Simulation summary

Within DFT (r2SCAN), AlGaInAs3 [P3m1] is found to have a calculated width of the largest electronic gap close to E_F of 0.622 eV and a calculated electronic gap between occupied and empty levels of 0.622 eV. In experiments on bulk Al2O3 (hR10, R-3c), the band gap is 8.7 eV (ceramic, >99% purity). Within HSE06@PBE, the (100) θ-aluminium oxide surface [C2/m] (film 17.4 angstroms in thickness) is found to have a calculated minimum direct band gap of 6.273 eV. Within rev-vdW-DF2, a 2D sheet of Ge2PBr [Pmn21] (2L) is found to have an energy of cleavage of 0.28 J m-2. A neutral Mo-on-W antisite defect (MoW) in MoWN2 [P63/mmc] (biaxially strained by +0.75% in the (0001) plane (ordered-cell indices), supercell of 32 atoms) was studied in optB88-vdW, where its DOS within ~0.4 eV of E_F equals 0.435 states/eV per atom. In incorporated on the Cd sublattice (InCd) (site 2 of 3) in Zn2Cd3MgS6 [P3m1] (sublattice concentration 1/9) was studied in DFT (LDA), where its calculated width of the largest electronic gap close to E_F equals 0.852 eV and its calculated electronic gap between occupied and empty levels equals 0.000 eV. A 2D sheet of TiMgSnTe4 [R3m] (2L) was studied in rev-vdW-DF2, where its DOS within ~0.2 eV of E_F equals 0.527 states/eV per atom, its spin polarization near the Fermi level equals 54.95 % and its maximum site-projected spin moment equals 0.507 Bohr magnetons. Pt2SeTe3 [Cm] was studied in DFT (PBEsol), where its volume equals 23.0 Å³ per atom. When bulk Ga2O3 (α (corundum), R-3c) is measured, the smallest direct gap is 5.3 eV. The (0001) surface of α-Ga2O3 [R-3c] (9.0 Å film) was studied in HSE06@PBE, where its calculated minimum direct band gap equals 4.679 eV. Pt2TiS2Se4 [P3m1] was studied in DFT (LDA), where its E_f equals -0.71 eV per atom. the (110) Ni4W surface [I4/m] (film 12.0 angstroms in thickness) was studied in revPBE, where its DOS within ~0.2 eV of E_F equals 0.984 states/eV per atom. Within DFT (r2SCAN), NbTaLi2O6 [R3] is found to have a volume of 10.5 Å³ per atom. Within TPSS, C incorporated on the B sublattice (CB) (next to 2 B) in NiCoB2 [Amm2] (25% C substitution) (remark: doubtful: the average over energy may be far from the value at the Fermi level itself, and can even change the other way) is found to have a DOS within ~0.4 eV of E_F of 0.471 states/eV per atom. Experimentally, bulk CdSe (zinc blende, F-43m) has a band gap of 1.71 eV. Within revPBE, the (110) zinc blende cadmium selenide surface (film 11.0 angstroms in thickness) is found to have a calculated minimum direct band gap of 1.285 eV. A neutral S-on-Se antisite in Sr4Se3S [Pm-3m] (32-atom cell, from the pure elements) was studied in DFT (PBEsol) (remark: doubtful: it includes the strain energy of another functional's geometry), where its formation enthalpy equals -0.19 eV. Within HSEsol, a 2D sheet of BiSbSeTe2 is found to have a calculated bandgap energy of 1.12 eV. Within DFT (PBEsol), a neutral missing Y atom (VY) in Al2GaYN4 [P-42m] (periodic cell with 32 atoms) is found to have a mean radial shift ⟨Δr⟩ of the defect's first neighbours (negative if inward) of 0.003 Å and a largest displacement of a host atom of 0.061 Å. A (11-20) film of K2PtC2 (about 10 Å thick (on the ordered crystal's own axes)) was studied in HSE06@PBE, where its ionization potential equals 2.96 eV. Within DFT (PBEsol), the (100) surface of CePd2Ga2 [P4/nmm] (8.4 Å film) is found to have a maximum site-projected spin moment of 0.706 Bohr magnetons. Within DFT (PBE), Ta incorporated on the Ti sublattice (TaTi) (next to 4 Mo and 4 Ru) in CoRuMoTi3 [P4mm] (biaxial ε_∥ = +0.5% on (001), 8.33% Ta) is found to have a DOS within ~0.4 eV of E_F of 0.769 states/eV per atom, a spin polarization near the Fermi level of 1.72 %, a total spin moment per cell of 1.337 Bohr magnetons and a maximum site-projected spin moment of 0.574 Bohr magnetons. The (100) surface of WTiO4 [I-4m2] (3.9 Å film) was studied in DFT (r2SCAN) (remark: doubtful: it includes the strain energy of another functional's geometry), where its specific surface energy equals 0.95 J m-2. Within rev-vdW-DF2, a 2D sheet of B2CTe [P3m1] (1L nanosheet) is found to have an E_f of 0.86 eV per atom. Measurements on BN (cubic, F-43m) find an electron affinity of -0.3 eV. Within HSE06@PBE, a 2D sheet of boron nitride (BN) [P-6m2] (3L) is found to have an EA of 0.86 eV. Experimentally, Mo2C (phase not stated) has a work function of 4.74 eV. Within DFT (PBE), the (010) surface of dimolybdenum carbide (Mo2C) [Pbcn] (film 9.1 angstroms in thickness) is found to have an electron work function of 4.15 eV. A neutral missing Ga atom (VGa) (site 1 of 2) in AlGa2P3 [P3m1] (periodic cell with 24 atoms) was studied in rSCAN, where its maximum site-projected spin moment equals 0.224 Bohr magnetons.